Within RPBE//rev-vdW-DF2, Rh(acac)(CO)₂* dissociation on Rh(100) (forming Rh(CO)₂* + acac*) (acac: acetylacetonate) (remark: this method puts whole depositions too far uphill) is found to have a ΔEr (each adsorbed species calculated separately) of -0.12 eV.
gaseous V(NtBu)Br3 (name: tribromo(tert-butylimido)vanadium) was studied in binary-encounter-Bethe (BEB) theory on Hartree-Fock orbitals with an ωB97M-V threshold (remark: not checked against measurements; its ionization threshold is unsure), where its Maxwellian EII rate coefficient at kT_e = 2 eV equals 5.9e-16 m³/s, its Maxwellian EII rate coefficient at kT_e = 3 eV equals 5.1e-15 m³/s, its Maxwellian EII rate coefficient at kT_e = 5 eV equals 3.4e-14 m³/s and its Maxwellian EII rate coefficient at kT_e = 10 eV equals 1.8e-13 m³/s.
N incorporated on the O sublattice next to Sr incorporated on the Hf sublattice in ordered Hf₀.₅Zr₀.₅O₂ in Pc (polar orthorhombic phase, Hf and Zr in alternate (001) planes, charge +1, on the O site with 2 Hf at 2.04 to 2.13 Å and 1 Zr at 2.17 Å, atom: Sr with 7 O at 2.27 to 2.81 Å and 1 N at 2.41 Å, part of the defect) was studied in PBEsol ΔSCF on r2SCAN geometries (remark: such values missed their lab check, which had only other elements), where its Sr 3d core-level shift with respect to Sr_Hf in the -2 charge state equals 1.14 eV.
A Zn atom (bonded to 5 O at 1.99 to 2.16 Å) in amorphous InZnO_x (In/Zn = 1/5) (pristine, quenched model 5) was studied in LAK on r2SCAN geometries (remark: such values missed their lab check; a learned potential made the glass; the sign means little, as η is near 1), where its nuclear quadrupole coupling constant C_Q of ⁶⁷Zn equals 11.6 MHz.
Tc on Si's site in α-quartz SiO2 in P3221 (net spin 3 μB at charge 0 and 4 μB at charge -1) was studied in DD-r2SCAN (remark: such values missed their lab check), where its Franck–Condon relaxation energy in charge state 0 after a vertical transition from charge state -1 equals 1.79 eV, its S (q = 0, from the q = -1 geometry) equals 77, its effective phonon energy ħΩ in charge state 0, along the 0/-1 configuration coordinate equals 20 meV, its Franck–Condon relaxation energy in charge state -1 after a vertical transition from charge state 0 equals 1.72 eV, its S (q = -1, from the q = 0 geometry) equals 60 and its effective phonon energy ħΩ in charge state -1, along the 0/-1 configuration coordinate equals 24 meV.
Mg incorporated on the W sublattice in NW in Pm3̄m was studied in r²SCAN, where its partial charge on magnesium from Bader analysis equals 1.69 e, its local magnetic moment on Mg equals 0 Bohr magnetons, its trace of the relaxation volume tensor equals 0.3 Å^3 and its shortest Mg-N interatomic distance equals 2.09 angstrom.
The reaction O-H* + O-TiCl3* → (O)2TiCl2* + HCl (later ligand exchange; following O-H* + TiCl4 → O-TiCl3* + HCl; the grafted Ti is bonded to one O and one OH of the surface) on amorphous InGaZnO₄ surface with 6.9 OH groups per square nanometer (simulation box cross-sectional area: 1.16 nm2) was studied in transition-state theory on r2SCAN+rVV10 (remark: this method missed its lab check on barriers; one patch of a glass that a learned potential made; the products lie above the transition state), where its log₁₀[k(100 °C)/s⁻¹] for the barrier-crossing step equals 3.8, its log₁₀[k(200 °C)/s⁻¹] for the barrier-crossing step equals 5.7, its log₁₀[k(300 °C)/s⁻¹] for the barrier-crossing step equals 6.9 and its log₁₀[k(400 °C)/s⁻¹] for the barrier-crossing step equals 7.8.
Ca incorporated on the Y sublattice next to Si incorporated on the Y sublattice in cubic O₃Y₂ in Ia3̄ (charge -1, spin 1/2, on the Y site with 6 O at a mean 2.28 Å and the Y site with 6 O at a mean 2.28 Å, about C1 symmetry, nucleus: O with 4 Y at 2.23 to 2.30 Å, 4.25 Å from the atom with the most spin) was studied in r2SCAN on HSE06 geometries (remark: this charge is never the stable one), where its ¹⁷O NQCC equals -1.08 MHz and its atomic spin population (Voronoi partitioning) equals 0.067 electrons.
the N_O substitutional defect near the SiO₂/Al₀.₂₅Ga₀.₇₅N interface, polar-face model (2.1 Å into amorphous SiO₂ from interface 2 (N face, (0001̄), of Al₀.₂₅Ga₀.₇₅N against SiO₂), site bonded to 1 Ga + 1 Si) was studied in HSE (remark: one site in one model), where its total spin magnetic moment (q = -1) equals 0.00 Bohr magnetons, its closest-neighbor bond length of the N atom, to Si, charge state -1 equals 1.671 angstrom and its atomic charge of N in the intrinsic atomic orbital basis, charge state -1 equals -1.07 e.
Sn on Si's site next to Zn on Si's site in diamond cubic Si in Fd-3m (net spin 1 μB at charge -1 and 0 μB at charge -2) was studied in DD-r2SCAN, where its total mass-weighted distortion ΔQ (-1/-2) equals 1.43 amu^½ Å and its max. atomic displacement, -1/-2 equals 0.07 angstrom.
the association complex formed by NbH₂F₃ and AlH₃ in the gas phase before they exchange ligands to yield NbH₃F₂ and AlH₂F (singlet spin state) was studied in ωB97X-D3(BJ), where its S − S(separated reactants) at 298 K and 1 bar equals -143.7 J/(mol K), its d(Nb–Al) of the additional bond between the reactants equals 2.87 angstrom, its Nb-Al MBO (additional reactant–reactant bond) equals 0.39, its d(H–Al) of the additional bond between the reactants equals 1.73 angstrom, its H-Al MBO (additional reactant–reactant bond) equals 0.41 and its net Hirshfeld charge on the first reactant moiety equals 0.00 e.
A Zn atom (bonded to 4 O; to 5 O without the defect; 2.81 Å from the defect) at interstitial H (charge +1; as a hydroxyl; nearest metals Ga at 2.4 Å, Ga at 2.5 Å, Zn at 2.8 Å, In at 3.4 Å and Zn at 3.5 Å) in amorphous In-Ga-Zn oxide (In:Ga:Zn = 1:3:6) was studied in LAK on r2SCAN geometries (remark: such values missed their lab check; a learned potential made the glass), where its nuclear quadrupole coupling constant C_Q of ⁶⁷Zn equals -27.0 MHz.
Lu incorporated on the Hf sublattice next to Sc incorporated on the Hf sublattice in monoclinic HfO₂ in P2₁/c (charge -1, spin 1/2, about C1 symmetry, nucleus: O with 3 Hf at 2.04 to 2.19 Å, 2.71 Å from the atom with the most spin) was studied in HSE (remark: this charge is never the stable one), where its principal component of A(¹⁷O) with the smallest absolute value equals -1.83 MHz, its ¹⁷O principal hyperfine coupling constant (middle by magnitude) equals -2.27 MHz, its principal component of A(¹⁷O) with the largest absolute value equals -28.7 MHz and its core spin-polarisation contribution to A_iso(¹⁷O) equals 7.38 MHz.
a freestanding (101)-oriented tetragonal ZrO₂ (P42/nmc) thin film with a thickness of 6 cation layers (indexing cell 3.6 × 3.6 × 5.2 Å, 1×2 surface supercell, bare faces, 2 Al-for-Zr and 1 O vacancy per 91 Å² cell, dopants in the surface cation layer) was studied in r2SCAN+rVV10 (remark: not checked against measurements), where its average bond-vector change from doping in cation layer 1, counting from the doped side equals 0.51 angstrom, its average bond-vector change from doping in cation layer 2, counting from the doped side equals 0.17 angstrom, its average bond-vector change from doping in cation layer 3, counting from the doped side equals 0.06 angstrom, its average bond-vector change from doping in cation layer 4, counting from the doped side equals 0.02 angstrom, its average bond-vector change from doping in cation layer 5, counting from the doped side equals 0.01 angstrom and its average bond-vector change from doping in cation layer 6, counting from the doped side equals 0.01 angstrom.
Within r2SCAN ΔSCF on r2SCAN+rVV10 geometries, a C atom (in C6H15InN; bonded to 3 H and In) of the adsorbed product of the step O-H* + InMe2(dmp) → O-InMe(dmp)* + CH4 (dmp = 3-dimethylaminopropyl) on hydroxylated w-ZnO(0001) with a bridging OH coverage of 5.6 nm⁻² (0.92 nm⁻² coverage) (remark: not checked against measurements; the slab has an unscreened polarization field; the product may have lower forms) is found to have a core-level C 1s binding-energy shift (relative to C bonded to 3 H and In in gaseous InMe2(dmp)) of -1.55 eV, an initial-state part of the C 1s shift (relative to C bonded to 3 H and In in gaseous InMe2(dmp)) of -0.51 eV and a final-state (screening) part of the C 1s shift (relative to C bonded to 3 H and In in gaseous InMe2(dmp)) of -1.04 eV.
Within r²SCAN, amorphous gallium zinc oxide (2:1 Ga:Zn) with one O replaced by N (charge +1, as N bonded to an O, with O bonded to Ga at 1.90 Å, Zn at 2.11 Å, and N bonded to Ga at 1.90 Å, Zn at 2.10 Å, Ga at 2.11 Å) (remark: a learned potential made the glass) is found to have a bond length d(O-N) of 1.530 angstrom, an ω_max of the defect (harmonic, host fixed) of 767 cm⁻¹, a Bader charge of that O of -0.89 e and a Bader charge of that N of -0.91 e.